Computed values

Q: What does r2SCAN ΔSCF on r2SCAN+rVV10 geometries give for a Cr atom (bonded to 6 C, and to 3 Ru of the surface) of intact adsorbed Cr(CO)6 on bare Ru(0001) surface (coverage 0.99 × 10¹⁴ cm⁻²) (remark: not checked against measurements; at best metastable, as a reacted form is lower; less sure for a transition metal in a compound)?
A: The shift in Cr 2p3/2 core ionisation energy (binding energy plus adsorbate-free surface work function) relative to chromium attached to 6 C in Cr(CO)₆ gas is -2.32 eV, the Cr 2p3/2 binding-energy shift excluding final-state relaxation, with the pre-adsorption surface work function added (reference: Cr bonded to 6 C in gas-phase Cr(CO)₆) is 0.28 eV and the final-state (FS) term of the Cr 2p3/2 CLS (ref. Cr bound to 6 C in Cr(CO)₆ gas, adsorbate-free surface WF added) is -2.60 eV.

Task: estimate the hybrid DFT (HSE06) result for the O_{As}-Hᵢ complex in GaAs (q = +1, S = 1/2, approximate Cs symmetry) (remark: this charge is never the stable one).
Answer: combined contribution of all arsenic atoms to the net spin magnetisation 0.25 electrons, combined contribution of all gallium atoms to the net spin magnetisation 0.46 electrons, combined contribution of all hydrogen atoms to the net spin magnetisation 0.23 electrons and combined contribution of all oxygen atoms to the net spin magnetisation 0.06 electrons

Task: estimate the HSE06+D3(BJ)//r2SCAN+rVV10 result for a 4-atom Co cluster on bare wurtzite ZnO(10-10) (unreacted with the surface) (remark: the same calculation in r2SCAN+rVV10 missed its lab check; rests on an intact structure that is metastable against reacting with the surface; the flat form isn't level).
Answer: energy of the heaped or upright form relative to the flat-lying form 0.48 eV

Q: What does HSE06-D3(BJ)//r2SCAN+rVV10 with a ωB97M-V cluster correction give for the etch step (*N)2(*NH)SiH + HCl(g) → (*N)2(*NH)SiCl + H2(g) (HCl replacing H) on β-Si3N4(0001) with 6.0 NH2 and 6.0 NH per nm² (1.50 nm² cell) (remark: not checked against measurements; a proton is already shared or passed in the adsorbed state)?
A: The initial-state adsorption energy E_ad (negative for binding) is -1.04 eV.

Q: What does B3LYP-D4/C-PCM give for the splitting of the Si–H bond of the silicon-mimicking cluster Si(SiH₃)F₂-H by a water molecule with NH₃ assisting in aqueous media (with 3 extra explicit water molecules and 1 M etchant, via an associative route) (remark: this method missed its lab check)?
A: The rise in G at 25 °C evaluated between the same two points as the ωB97M-V barrier is 60.0 kJ mol⁻¹.

Task: estimate the DFT (r2SCAN) result for the Si_{La}-Hᵢ complex in hexagonal La₂O₃ (charge 0, Cs symmetry, local vibrational mode: the 7th highest of 7, shared by the defect's H and Si) (remark: its lab check passed, but had no case like this).
Answer: ²⁸Si→³⁰Si isotope shift of the harmonic frequency for the defect's Si atom -8.1 cm⁻¹

Q: What does transition-state theory on RPBE//r2SCAN+rVV10 give for the etch step (*O)2Si(OH)2 + HF(g) → (*O)2SiF(OH) + H2O(g) (HF replacing OH) on a-SiO₂ with 4.1 OH/nm² (Si site with initial Si–O bond lengths of 1.60, 1.63, 1.64 and 1.64 Å, cell area 1.45 nm²) (remark: r2SCAN+rVV10 missed its lab check on barriers; one patch of a glass that a learned potential made; one site of one small amorphous model; the surface is metastable, as it has a lower form)?
A: The base-10 logarithm of the forward rate constant in s⁻¹ at 25 °C, with the adsorbed state as the initial state is -6.0, the base-10 logarithm of the forward rate constant in s⁻¹ at 250 °C, with the adsorbed state as the initial state is 1.8 and the base-10 logarithm of the forward rate constant in s⁻¹ at 600 °C, with the adsorbed state as the initial state is 5.9.

Task: estimate the rev-vdW-DF2 result for C* on Al-terminated NiAl(100) (* = surface-bound atom) (remark: this method missed its lab check).
Answer: formation energy with CH₄(g) and H₂(g) as reference states 1.03 eV